First-principles data

Formula & Symmetry & System & Theory & Result & observed \\
\hline
tetragonal Ta$_{2}$RuPt & I4/mmm & molybdenum at the ruthenium position, 1/8 substitution & DFT (r2SCAN) & length of lattice vector a 4.087 Å; unit cell dimension c 7.678 Å; average bond length at the dopant site (12 nearest neighbors) 2.868 Å; relative variation of the volume per atom 0.620 % & - \\
K2GeF6 & Fm-3m & - & hybrid DFT (HSE06) & length of lattice vector a 8.329 Å; theoretical density 3.044 g/cm3; mean nearest-neighbour distance 2.057 Å; shortest interatomic contact 1.800 Å & a = 8.357 Å (cubic), density 3.01 g/cm³ (cubic) \\
hexagonal YPd$_{6}$Ga$_{4}$ & P$\bar{6}$m2 & zinc at the gallium position (9-fold site), 1/12 substitution & DFT (r2SCAN) & length of lattice vector a 7.276 Å; unit cell dimension c 3.882 Å; average bond length at the dopant site (9 nearest neighbors) 2.574 Å; relative variation of the volume per atom -0.105 % & - \\
triclinic Zn$_{2}$BiVO$_{6}$ & P$\bar{1}$ & phosphorus at the oxygen position (site 1 of 6), 1/24 substitution & hybrid DFT (HSE06) & length of lattice vector a 5.888 Å; b 6.845 Å; unit cell dimension c 7.206 Å; ⟨d$_{NN}$⟩ at the dopant site 2.240 Å; relative variation of the volume per atom 4.953 % & - \\